DFT results

Formula & Space group & Method & Result \\
\hline
Sc5AsSe4 & Immm & DFT (r2SCAN) & r2SCAN superconducting gap anisotropy on the Fermi surface 64 %; r2SCAN superconducting coherence length in the clean limit 168 nm; λL (clean limit, r2SCAN) 48 nm; λep⟨(ħω)²⟩ with the r²SCAN functional 192 meV²; Allen-Dynes logarithmic average frequency ωln calculated with the r2SCAN functional 15.4 meV \\
Th3C2O & Immm & DFT (r2SCAN) & r2SCAN superconducting gap anisotropy on the Fermi surface 43 %; r2SCAN superconducting coherence length in the clean limit 165 nm; λL (clean limit, r2SCAN) 48 nm; λep⟨(ħω)²⟩ with the r²SCAN functional 581 meV²; Allen–Dynes logarithmic average frequency 24.4 meV \\
LiSc4O5 & I4/m & DFT (r2SCAN) & r2SCAN superconducting gap anisotropy on the Fermi surface 72 %; r2SCAN superconducting coherence length in the clean limit 316 nm; λL (clean limit, r2SCAN) 46 nm; λep⟨(ħω)²⟩ with the r²SCAN functional 725 meV²; Allen-Dynes logarithmic average frequency ωln calculated with the r2SCAN functional 35.5 meV \\
Pr3Sn5 & Cmcm & DFT (r2SCAN) & r2SCAN superconducting gap anisotropy on the Fermi surface 26 %; r2SCAN superconducting coherence length in the clean limit 34 nm; λL (clean limit, r2SCAN) 115 nm; twice the first moment of the Eliashberg function α²F(ω) 91 meV²; Allen-Dynes logarithmic average frequency ωln calculated with the r2SCAN functional 6.3 meV \\
Ta13W3 & Amm2 & DFT (r2SCAN) & r2SCAN superconducting gap anisotropy on the Fermi surface 30 %; r2SCAN superconducting coherence length in the clean limit 92 nm; London magnetic penetration depth of the defect-free crystal 35 nm; λep⟨(ħω)²⟩ with the r²SCAN functional 171 meV²; Allen-Dynes logarithmic average frequency ωln calculated with the r2SCAN functional 13.0 meV \\
Zr2SnN & P6_3/mmc & DFT (r2SCAN) & r2SCAN superconducting gap anisotropy on the Fermi surface 41 %; r2SCAN superconducting coherence length in the clean limit 278 nm; λL (clean limit, r2SCAN) 45 nm; λep⟨(ħω)²⟩ with the r²SCAN functional 509 meV²; Allen–Dynes logarithmic average frequency 22.6 meV \\
LiSc2O3 & Cmmm & DFT (r2SCAN) & r2SCAN superconducting gap anisotropy on the Fermi surface 177 %; r2SCAN superconducting coherence length in the clean limit 296 nm; λL (clean limit, r2SCAN) 52 nm; λep⟨(ħω)²⟩ with the r²SCAN functional 803 meV²; Allen-Dynes logarithmic average frequency ωln calculated with the r2SCAN functional 37.5 meV \\
Ta4N5 & I4/m & DFT (r2SCAN) & r2SCAN superconducting gap anisotropy on the Fermi surface 77 %; r2SCAN superconducting coherence length in the clean limit 35 nm; λL (clean limit, r2SCAN) 58 nm; λep⟨(ħω)²⟩ with the r²SCAN functional 845 meV²; Allen-Dynes logarithmic average frequency ωln calculated with the r2SCAN functional 9.6 meV \\
Pd2AsSe & P2_1/c & DFT (r2SCAN) & r2SCAN superconducting gap anisotropy on the Fermi surface 38 %; r2SCAN superconducting coherence length in the clean limit 85 nm; λL (clean limit, r2SCAN) 89 nm; λep⟨(ħω)²⟩ with the r²SCAN functional 112 meV²; Allen-Dynes logarithmic average frequency ωln calculated with the r2SCAN functional 9.2 meV \\
YZrN2 & R-3m & DFT (r2SCAN) & r2SCAN superconducting gap anisotropy on the Fermi surface 41 %; r2SCAN superconducting coherence length in the clean limit 461 nm; λL (clean limit, r2SCAN) 39 nm; λep⟨(ħω)²⟩ with the r²SCAN functional 909 meV²; Allen-Dynes logarithmic average frequency ωln calculated with the r2SCAN functional 37.5 meV \\
Sc2TiN3 & I4/mmm & DFT (r2SCAN) & r2SCAN superconducting gap anisotropy on the Fermi surface 319 %; r2SCAN superconducting coherence length in the clean limit 506 nm; λL (clean limit, r2SCAN) 47 nm; twice the first moment of the Eliashberg function α²F(ω) 841 meV²; Allen-Dynes logarithmic average frequency ωln calculated with the r2SCAN functional 34.7 meV \\
LaPdO3 & Pnma & DFT (r2SCAN) & r2SCAN superconducting gap anisotropy on the Fermi surface 56 %; r2SCAN superconducting coherence length in the clean limit 30 nm; λL (clean limit, r2SCAN) 83 nm; λep⟨(ħω)²⟩ with the r²SCAN functional 765 meV²; Allen-Dynes logarithmic average frequency ωln calculated with the r2SCAN functional 14.3 meV; thermodynamic critical magnetic field at 0 K 100 mT \\
LaRhPdGe2 & P4/nmm & DFT (r2SCAN) & r2SCAN superconducting gap anisotropy on the Fermi surface 28 %; r2SCAN superconducting coherence length in the clean limit 99 nm; λL (clean limit, r2SCAN) 59 nm; λep⟨(ħω)²⟩ with the r²SCAN functional 129 meV²; Allen-Dynes logarithmic average frequency ωln calculated with the r2SCAN functional 9.5 meV \\
YHf2N3 & P-3m1 & DFT (r2SCAN) & r2SCAN superconducting gap anisotropy on the Fermi surface 42 %; r2SCAN superconducting coherence length in the clean limit 183 nm; λL (clean limit, r2SCAN) 36 nm; λep⟨(ħω)²⟩ with the r²SCAN functional 971 meV²; Allen-Dynes logarithmic average frequency ωln calculated with the r2SCAN functional 29.1 meV \\
DyAuTl2 & I4/mmm & DFT (r2SCAN) & r2SCAN superconducting gap anisotropy on the Fermi surface 18 %; r2SCAN superconducting coherence length in the clean limit 360 nm; λL (clean limit, r2SCAN) 50 nm; λep⟨(ħω)²⟩ with the r²SCAN functional 39 meV²; Allen-Dynes logarithmic average frequency ωln calculated with the r2SCAN functional 6.1 meV \\
PrPtAl & P-62m & DFT (r2SCAN) & r2SCAN superconducting gap anisotropy on the Fermi surface 43 %; r2SCAN superconducting coherence length in the clean limit 57 nm; London magnetic penetration depth of the defect-free crystal 84 nm; λep⟨(ħω)²⟩ with the r²SCAN functional 188 meV²; Allen-Dynes logarithmic average frequency ωln calculated with the r2SCAN functional 11.7 meV \\
Zr2Mo2C3 & C2/m & DFT (r2SCAN) & r2SCAN superconducting gap anisotropy on the Fermi surface 38 %; r2SCAN superconducting coherence length in the clean limit 211 nm; λL (clean limit, r2SCAN) 60 nm; λep⟨(ħω)²⟩ with the r²SCAN functional 834 meV²; Allen-Dynes logarithmic average frequency ωln calculated with the r2SCAN functional 27.9 meV \\
Hf3NbC2N2 & R-3m & DFT (r2SCAN) & r2SCAN superconducting gap anisotropy on the Fermi surface 50 %; intrinsic coherence length ξ0 76 nm; λL (clean limit, r2SCAN) 41 nm; λep⟨(ħω)²⟩ with the r²SCAN functional 1203 meV²; Allen-Dynes logarithmic average frequency ωln calculated with the r2SCAN functional 27.1 meV \\
Ti4N5 & I4/m & DFT (r2SCAN) & r2SCAN superconducting gap anisotropy on the Fermi surface 116 %; r2SCAN superconducting coherence length in the clean limit 22 nm; λL (clean limit, r2SCAN) 79 nm; λep⟨(ħω)²⟩ with the r²SCAN functional 1194 meV²; Allen-Dynes logarithmic average frequency ωln calculated with the r2SCAN functional 20.8 meV \\
HfTcB2 & Pnma & DFT (r2SCAN) & r2SCAN superconducting gap anisotropy on the Fermi surface 36 %; intrinsic coherence length ξ0 260.9 nm; λL (clean limit, r2SCAN) 99 nm; λep⟨(ħω)²⟩ with the r²SCAN functional 787 meV²; Allen-Dynes logarithmic average frequency ωln calculated with the r2SCAN functional 29.2 meV \\
ScTi2N2 & Immm & DFT (r2SCAN) & r2SCAN superconducting gap anisotropy on the Fermi surface 106 %; r2SCAN superconducting coherence length in the clean limit 91 nm; λL (clean limit, r2SCAN) 61 nm; λep⟨(ħω)²⟩ with the r²SCAN functional 1058 meV²; Allen-Dynes logarithmic average frequency ωln calculated with the r2SCAN functional 38.4 meV; depairing current density Jd of the defect-free crystal 29.6 MA/cm² \\
NaHg7 & Fm-3m & DFT (r2SCAN) & r2SCAN superconducting gap anisotropy on the Fermi surface 33 %; r2SCAN superconducting coherence length in the clean limit 327 nm; λL (clean limit, r2SCAN) 61 nm; λep⟨(ħω)²⟩ with the r²SCAN functional 16 meV²; Allen-Dynes logarithmic average frequency ωln calculated with the r2SCAN functional 2.9 meV \\
Ti4TaN4 & I4/m & DFT (r2SCAN) & r2SCAN superconducting gap anisotropy on the Fermi surface 60 %; r2SCAN superconducting coherence length in the clean limit 151 nm; λL (clean limit, r2SCAN) 70 nm; λep⟨(ħω)²⟩ with the r²SCAN functional 951 meV²; Allen-Dynes logarithmic average frequency ωln calculated with the r2SCAN functional 33.1 meV \\
Ba3GaGe3 & Imm2 & DFT (r2SCAN) & r2SCAN superconducting gap anisotropy on the Fermi surface 79 %; r2SCAN superconducting coherence length in the clean limit 174 nm; London magnetic penetration depth of the defect-free crystal 101 nm; λep⟨(ħω)²⟩ with the r²SCAN functional 70 meV²; Allen-Dynes logarithmic average frequency ωln calculated with the r2SCAN functional 7.9 meV \\